Calculated properties

RhPd in P4/mmm; PBEsol; enthalpy of formation: 0.11 eV atom⁻¹
AlCo in P4/mmm; PBEsol; DOS within ~0.4 eV of EF: 0.421 states/eV per atom
ordered Si0.5Ge0.5 in Cmc21; LDA; mean atomic volume: 20.6 Å³ per atom
diamond (C), (110) slab, 5.0 Å film, hydrogen-capped; PBEsol; nucleus-to-nucleus film thickness excluding hydrogen atoms: 3.725 Å; smallest separation between two non-hydrogen atoms: 1.519 Å